Si$_{0.5}$Ge$_{0.5}$(100) (2×1), H-capped on every dimer atom, with 6.5 nm⁻² of extra O added, recoil ejection of SiO from the surface, kick along the outward normal to the group SiO as a whole with ligands that it shared with its neighbours, which has 2 Si-Si, 1 Si-Ge and 1 O-Si bonds to the surface and whose Si lies 3.56 Å below the highest atom, 1.22 nm² cell at 0 K / r2SCAN / mean length of its Si-Si bonds to the surface (before the kick): 2.34 Å / length of its Si-Ge bond to the surface (before the kick): 2.40 Å / length of its O-Si bond to the surface (before the kick): 1.64 Å / Si-O bond length within the group (before the kick): 1.65 Å / total Bader charge of the group (before the kick): -0.72 e